DFT-HSE06 gives MoCs₂OBr₅ (I4mm) a net magnetic moment of 0.11 μB per atom.

vdW-DF2 gives a (110) film of RhMnTe (thickness ≈ 11 Å, indices referred to the ordered cell, Cd substituted for the outermost Mn) a net magnetic moment of 0.74 μB per atom.

r²SCAN+rVV10 gives the (110) surface of Rh8Co (I4/mmm) (11.3 Å film) (remark: not the ground state) a net magnetic moment of 0.62 μB per atom.

DFT-PBEsol gives the (010) surface plane of NiCo₄ (Immm) (film 3.5 angstroms in thickness) a net magnetic moment of 1.59 μB per atom.

DFT-HSE06 gives the (10-11) surface of corundum-type V2O3 (R-3c) (4.0 Å film) a net magnetic moment of 0.40 μB per atom.

r²SCAN+rVV10 predicts that the (100) surface of Co3Si (Cmcm) (9.3 Å film) has a net magnetic moment of 1.01 μB per atom.

MS2 gives VHf₃ (Fm3̄m) a net magnetic moment of 0.38 μB per atom.

DFT-r2SCAN predicts that NiCo₃Ir (Cm) has a net magnetic moment of 1.40 μB per atom.